First-principles data

According to DFT-HSE06, SrHgHf2O6 (space group Cmcm) has a theoretical band gap E_g of 3.57 eV. According to r2SCAN+rVV10, Co2NiCu3As3 (space group C2/m) has a volume per atom of 12.6 Å³ per atom.